First-principles data

TaCu intermetallic [No. 123] was studied in PET-OMAD-S (machine-learned potential), where its shear modulus (Hill average) equals 63.94 GPa, its Young's modulus (Hill average) equals 171.2 GPa, its elastic constant C11 equals 258.1 GPa, its elastic constant C12 equals 163.3 GPa, its elastic constant C13 equals 123.2 GPa and its elastic constant C33 equals 258.1 GPa. Within LDA, GeSSe [No. 156] is found to have a shear modulus (Hill average) of 20.76 GPa, a Young's modulus (Hill average) of 53.43 GPa, an elastic constant C11 of 128.6 GPa, an elastic constant C12 of 53.19 GPa, an elastic constant C13 of 20.36 GPa and an elastic constant C33 of 32.20 GPa. Mg₄S₂SeTe [No. 156] was studied in MACE-MPA-0 (machine-learned potential), where its shear modulus (Hill average) equals 16.23 GPa, its Young's modulus (Hill average) equals 43.67 GPa, its elastic constant C11 equals 70.43 GPa, its elastic constant C12 equals 37.89 GPa, its elastic constant C13 equals 32.39 GPa and its elastic constant C33 equals 77.54 GPa. VCrB7C [Pm] was studied in MACE-MPA-0 (machine-learned potential), where its shear modulus (Hill average) equals 202.1 GPa and its Young's modulus (Hill average) equals 493.7 GPa.